Simulation summary

* CsIS3 in R3m: hybrid DFT (HSE06) volume 35.7 Å³ per atom
* CuZnAs in P6$_3$mc, hexagonal, +1.6% (11-20) biaxial strain: PET-MAD-S 1.6 (machine-learned potential) volume 18.3 Å³ per atom